Simulation summary

r2SCAN run on Cu4InGaAl2S8 [Amm2], -1% uniaxial strain along [100] finished: longest In–X distance (X = first-shell neighbor) = 2.465 angstrom, mean strain normal to the load axis = 0.307 %
r2SCAN run on LaInHgS3 [Cmcm, No. 63], +1% uniaxial strain along [100] finished: longest In–X distance (X = first-shell neighbor) = 3.263 angstrom, mean strain normal to the load axis = -0.300 %
r2SCAN run on Pd2Pt6In [Imm2, No. 44] finished: longest In–X distance (X = first-shell neighbor) = 2.837 angstrom
r2SCAN run on hexaindium heptasulfide [P21/m, No. 11], -2.25% biaxial strain in the (010) plane finished: longest In–X distance (X = first-shell neighbor) = 3.050 angstrom, strain along the (010) plane normal = 1.554 %
r2SCAN run on YSc3In2N6 [Amm2], -1.2% biaxial strain in the (001) plane finished: longest In–X distance (X = first-shell neighbor) = 2.460 angstrom, strain along the (001) plane normal = 0.995 %
r2SCAN run on In5P3Sb2 [Imm2], +1.5% biaxial strain in the (001) plane finished: longest In–X distance (X = first-shell neighbor) = 2.844 angstrom, strain along the (001) plane normal = -1.656 %
r2SCAN run on InGa3AlSb5 [Cm], -1.5% uniaxial strain along [1-100] finished: longest In–X distance (X = first-shell neighbor) = 2.823 angstrom, mean strain normal to the load axis = 0.362 %
r2SCAN run on In3Al3As4P2 [Cm, No. 8], at 0.5 GPa finished: longest In–X distance (X = first-shell neighbor) = 2.669 angstrom, volume strain ε_V = -0.700 %
r2SCAN run on IrIn2BiO8 [Cmmm, No. 65], -1.6% biaxial strain in the (001) plane finished: longest In–X distance (X = first-shell neighbor) = 2.152 angstrom, strain along the (001) plane normal = 1.106 %
HSE06 run on InAl3As3P [Amm2] finished: longest In–X distance (X = first-shell neighbor) = 2.582 angstrom
HSE06 run on In2Ga2BAs5 [Cm], +2% uniaxial strain along [100] finished: longest In–X distance (X = first-shell neighbor) = 2.669 angstrom, mean strain normal to the load axis = -0.316 %